First-principles data

PdSr₂Ba₆ (Fm3̄m), (111) face, 21.6 Å slab by HSE06 (remark: doubtful) => work function Φ 2.32 eV
Pd₃Te (I4̄), (110) face, 14.4 Å slab by HSE06 => work function Φ 4.65 eV
CuAgBaSb₂ (P4/nmm), (100) face, 7.1 Å slab by HISS => work function Φ 4.25 eV
PdNiSn4 (P21/c), (010) surface, 3.5 Å film by PBEsol => work function Φ 4.28 eV
Sc5Si2Te2, (001) film, about 11 Å thick (on the ordered crystal's own axes), with Ga for the outermost Sc by r2SCAN => work function Φ 4.15 eV
Pd2Ag7 (P-31m), (0001) surface, 20.8 Å film by MS1 => work function Φ 4.42 eV
In₂Pd (Fddd), (010) face, 9.8 Å slab by PBEsol => work function Φ 4.19 eV
Al₃Ru₂ (I4/mmm), (110) face, 8.7 Å slab by r2SCAN+rVV10 => work function Φ 4.68 eV
AgAuTa (P4/nmm), (110) face, 8.1 Å slab by r2SCAN+SOC => work function Φ 4.47 eV
Co₂Ir₃W, (110) slab, ≈8-Å-thick layer, indices in the ordered crystal's lattice basis by PBEsol => work function Φ 4.92 eV
InAu₂Y (P6₃/mmc), (101̄0) face, 12.2 Å slab by SOGGA => work function Φ 3.71 eV
CoSn2, (100) film, about 13 Å thick, with Sc for the outermost Sn by HSE06 => work function Φ 2.66 eV